{"formula": "(100) Cr3B4 surface", "sg": "Immm, #71", "case": "5.8 Å film", "xc": "r²SCAN", "remark": "doubtful: it includes the strain energy of another functional's geometry", "E_surf [J/m2]": 3.72}